DFT results

| Compound | System | Theory | Remark | Mean length of the stretching bonds [Å] |
|---|---|---|---|---|
| α-cristobalite SiO2(101) with a single-silanol density of 4.9 nm⁻² | band of the symmetric C-H stretch of CH3 bonded to N (6 modes per cell) at the reacting site after the step Ge-O-H* + Hf(NMe2)4 → Ge-O-Hf(NMe2)3* + HNMe2 (earlier: GeCl4 binds at O-H and loses Cl as HCl, then H2O replaces the grafted group's Cl with OH, releasing HCl (three times)), 1.6 nm² surface cell | PBEsol | the product may have lower forms | 1.111 |